Computed values

Within r²SCAN, the neutral Va_Si defect (next to 4 Mo, 5 Si and 1 W) in MoWTaSi6 (space group I4mm) (36-atom cell) is found to have a mean outward relaxation of the nearest neighbours around the defect of -0.016 angstrom and a maximum displacement of a host atom from its unrelaxed position of 0.129 angstrom.

The neutral Va_Mo defect (site 2 of 2) in Mo3Ta4 (space group I4/mmm) (35-atom cell) was studied in r²SCAN, where its mean outward relaxation of the nearest neighbours around the defect equals -0.038 angstrom and its maximum displacement of a host atom from its unrelaxed position equals 0.047 angstrom.

The neutral Va_Mg defect in NiMg6O8 (space group Fm-3m) (30-atom cell) was studied in r²SCAN, where its mean outward relaxation of the nearest neighbours around the defect equals 0.081 angstrom and its maximum displacement of a host atom from its unrelaxed position equals 0.090 angstrom.

Within r²SCAN, a neutral Pb vacancy (site 4 of 4) in Pb4Sn2Se3Te3 (space group P1) (24-atom cell) is found to have a mean outward relaxation of the nearest neighbours around the defect of 0.012 angstrom and a maximum displacement of a host atom from its unrelaxed position of 0.644 angstrom.

The neutral Va_Hf defect (next to 1 C and 3 N) in Hf2CN (space group R3m) (28-atom cell) was studied in r²SCAN, where its mean outward relaxation of the nearest neighbours around the defect equals 0.374 angstrom and its maximum displacement of a host atom from its unrelaxed position equals 0.475 angstrom.

The neutral Va_Fe defect (next to 4 Fe and 4 Si) in triiron silicide (Fe3Si) (space group P4/mmm) (32-atom cell) was studied in PBEsol, where its mean outward relaxation of the nearest neighbours around the defect equals -0.076 angstrom and its maximum displacement of a host atom from its unrelaxed position equals 0.098 angstrom.

A neutral Sr-on-Sb antisite in Sr2InSbO6 (space group P21/c) (40-atom cell) was studied in r²SCAN, where its mean outward relaxation of the nearest neighbours around the defect equals 0.256 angstrom and its maximum displacement of a host atom from its unrelaxed position equals 0.360 angstrom.

Within r²SCAN, the neutral Va_Zn defect in Zn4NbTi (space group F-43m) (24-atom cell) is found to have a mean outward relaxation of the nearest neighbours around the defect of -0.097 angstrom and a maximum displacement of a host atom from its unrelaxed position of 0.117 angstrom.

Within r²SCAN, the neutral Va_Cu defect (next to 10 Cu and 2 Mo) in Cu5Mo (space group R-3c) (36-atom cell) is found to have a mean outward relaxation of the nearest neighbours around the defect of -0.030 angstrom and a maximum displacement of a host atom from its unrelaxed position of 0.138 angstrom.

The neutral Va_Zr defect in CoZr3Hf3Sb2 (space group P-62m) (27-atom cell) was studied in r²SCAN, where its mean outward relaxation of the nearest neighbours around the defect equals -0.013 angstrom and its maximum displacement of a host atom from its unrelaxed position equals 0.083 angstrom.

Within r²SCAN, the neutral Va_Na defect in MnNaCs2H6 (space group P-3m1) (60-atom cell) is found to have a mean outward relaxation of the nearest neighbours around the defect of 0.040 angstrom and a maximum displacement of a host atom from its unrelaxed position of 0.143 angstrom.

Within r²SCAN, the neutral Ti_Sb defect in Ti4N2PSb (space group P-6m2) (32-atom cell) is found to have a mean outward relaxation of the nearest neighbours around the defect of 0.008 angstrom and a maximum displacement of a host atom from its unrelaxed position of 0.058 angstrom.

A neutral Ge vacancy (9-fold site) in Y5Ge3 (space group Fmmm) (32-atom cell) was studied in r²SCAN, where its mean outward relaxation of the nearest neighbours around the defect equals 0.003 angstrom and its maximum displacement of a host atom from its unrelaxed position equals 0.044 angstrom.

The neutral Va_Rb defect in rubidium copper trichloride (RbCuCl3) (space group I4/mmm) (40-atom cell) was studied in r²SCAN, where its mean outward relaxation of the nearest neighbours around the defect equals 0.027 angstrom and its maximum displacement of a host atom from its unrelaxed position equals 0.086 angstrom.

The neutral Pd_Hf defect in Pd9VHf2 (space group P4/mmm) (24-atom cell) was studied in PBEsol, where its mean outward relaxation of the nearest neighbours around the defect equals 0.013 angstrom and its maximum displacement of a host atom from its unrelaxed position equals 0.127 angstrom.

The neutral Va_K defect in NbSmNaKO5 (space group P4/nmm) (36-atom cell) was studied in PBEsol, where its mean outward relaxation of the nearest neighbours around the defect equals 0.122 angstrom and its maximum displacement of a host atom from its unrelaxed position equals 0.123 angstrom.

Within r²SCAN, the neutral Al_Ga defect in Al4GaPt (space group Fddd) (24-atom cell) is found to have a mean outward relaxation of the nearest neighbours around the defect of 0.019 angstrom and a maximum displacement of a host atom from its unrelaxed position of 0.020 angstrom.

The neutral Au_Yb defect (4-fold site) in Au3Yb5 (space group I4/mcm) (32-atom cell) was studied in r²SCAN, where its mean outward relaxation of the nearest neighbours around the defect equals 0.028 angstrom and its maximum displacement of a host atom from its unrelaxed position equals 0.276 angstrom.

Within r²SCAN, the neutral Y_Tl defect in L12 Tl3Y (32-atom cell) is found to have a mean outward relaxation of the nearest neighbours around the defect of 0.008 angstrom and a maximum displacement of a host atom from its unrelaxed position of 0.182 angstrom.

Within r²SCAN, the neutral Va_Fe defect (site 2 of 2) in Zn6Fe6Hf (space group C2/m) (26-atom cell) is found to have a mean outward relaxation of the nearest neighbours around the defect of -0.034 angstrom and a maximum displacement of a host atom from its unrelaxed position of 0.183 angstrom.

Within PBEsol, a neutral Ba vacancy in BaTeSe2 (space group C2/c) (32-atom cell) is found to have a mean outward relaxation of the nearest neighbours around the defect of -0.012 angstrom and a maximum displacement of a host atom from its unrelaxed position of 0.165 angstrom.

The neutral I_Mn defect in MnRb2I6 (space group Fm-3m) (36-atom cell) was studied in r²SCAN, where its mean outward relaxation of the nearest neighbours around the defect equals 0.184 angstrom and its maximum displacement of a host atom from its unrelaxed position equals 0.883 angstrom.

Within r²SCAN, the neutral Pd_Al defect in Al3Pd2Y (space group P6/mmm) (54-atom cell) is found to have a mean outward relaxation of the nearest neighbours around the defect of 0.016 angstrom and a maximum displacement of a host atom from its unrelaxed position of 0.137 angstrom.

The neutral Va_Ge defect (site 2 of 5) in Sn6Ge5Si (space group P3m1) (36-atom cell) was studied in r²SCAN, where its mean outward relaxation of the nearest neighbours around the defect equals -0.506 angstrom and its maximum displacement of a host atom from its unrelaxed position equals 2.097 angstrom.

The neutral As_P defect (site 3 of 3) in Al8P6AsSb (space group Amm2) (32-atom cell) was studied in PBEsol, where its mean outward relaxation of the nearest neighbours around the defect equals 0.060 angstrom and its maximum displacement of a host atom from its unrelaxed position equals 0.063 angstrom.

Within r²SCAN, a neutral Ir vacancy in VMnIr2 (space group P4/mmm) (32-atom cell) (remark: doubtful) is found to have a mean outward relaxation of the nearest neighbours around the defect of -0.023 angstrom and a maximum displacement of a host atom from its unrelaxed position of 0.133 angstrom.

Within PBEsol, the neutral Va_Ni defect in C15 Ni2Pr (24-atom cell) is found to have a mean outward relaxation of the nearest neighbours around the defect of 0.069 angstrom and a maximum displacement of a host atom from its unrelaxed position of 0.211 angstrom.

The neutral In_Sb defect (site 3 of 3) in AlIn3AsSb3 (space group P3m1) (32-atom cell) was studied in r²SCAN, where its mean outward relaxation of the nearest neighbours around the defect equals 0.001 angstrom and its maximum displacement of a host atom from its unrelaxed position equals 0.106 angstrom.

The neutral Y_Sc defect in GaSc2YN (space group P4/mmm) (30-atom cell) was studied in r²SCAN, where its mean outward relaxation of the nearest neighbours around the defect equals 0.090 angstrom and its maximum displacement of a host atom from its unrelaxed position equals 0.107 angstrom.

The neutral Hf_Al defect in AlHf4Ge7 (space group C2) (48-atom cell) was studied in r²SCAN (remark: doubtful: the result may have an error that comes from the set-up or the analysis), where its mean outward relaxation of the nearest neighbours around the defect equals 0.028 angstrom.

Within PBEsol, the neutral Va_Pd defect in Pd6Ba2SiAs (space group R-3m) (30-atom cell) is found to have a mean outward relaxation of the nearest neighbours around the defect of 0.067 angstrom and a maximum displacement of a host atom from its unrelaxed position of 0.281 angstrom.

Within HSE06, the neutral Va_Se defect (next to 2 Cd and 2 Mg) in Cd2MgSeTe2 (space group Cm) (36-atom cell) is found to have a mean outward relaxation of the nearest neighbours around the defect of -0.155 angstrom and a maximum displacement of a host atom from its unrelaxed position of 0.813 angstrom.